ThPt$_{2}$Si$_{2}$ (101) surface (P4/nmm) by r2SCAN -> specific surface energy 1.68 J/m²
CaAl$_{4}$ (103) surface (I4/mmm) by r2SCAN -> specific surface energy 0.82 J/m²
Y$_{2}$InSn$_{3}$ (113) surface (Amm2) by r2SCAN -> specific surface energy 0.83 J/m²
YHf$_{2}$N$_{3}$ (10$\bar{1}$3) surface (P$\bar{3}$m1) by r2SCAN -> specific surface energy 1.78 J/m²
Cs2SeS (P31m), (11-20) surface by r2SCAN (remark: may be polar) -> specific surface energy 0.27 J/m²
Zr$_{2}$Be$_{2}$In (110) surface (P4/mbm) by r2SCAN -> specific surface energy 2.04 J/m²
RbP3O8 (P-3), (10-12) surface by r2SCAN -> specific surface energy 0.49 J/m²
CuAlSnSe4 (I-4), (100) surface by r2SCAN -> specific surface energy 0.46 J/m²
Ba2W2N5 (P21/c), (001) surface by r2SCAN -> specific surface energy 0.59 J/m²
AgZn$_{2}$InPo$_{4}$ (102) surface (I$\bar{4}$2m) by r²SCAN+rVV10 -> specific surface energy 0.35 J/m²
RbMo3S3 (rubidium molybdenum sulfide) (P63/m), (10-10) facet by r2SCAN -> specific surface energy 0.19 J/m²
Zn$_{17}$MnW$_{18}$N$_{36}$ (0001) surface (P$\bar{3}$m1) by r2SCAN (remark: may be polar) -> specific surface energy 1.74 J/m²
Na$_{2}$Ga$_{2}$S$_{3}$ (10$\bar{1}$) surface (C2/m) by r²SCAN+rVV10 -> specific surface energy 0.54 J/m²
Cs$_{12}$BiHg$_{12}$Sb$_{11}$Se$_{36}$ (31$\bar{1}$) surface (Cm) by r2SCAN (remark: perhaps lowered by a distortion) -> specific surface energy 0.23 J/m²
LiTaTeO$_{6}$ (102) surface (P$\bar{4}$2$_{1}$m) by r²SCAN+rVV10 -> specific surface energy 0.83 J/m²
LiCu2Sn (P63/mmc), (21-30) surface by PBEsol -> specific surface energy 1.04 J/m²